Computed values

## AgInS2 (AIS) [P3m1]
HSE06 with spin-orbit coupling results
HSE06 direct–fundamental gap difference including SOC: 0.27 eV
SOC-induced band gap narrowing (HSE06): 0.02 eV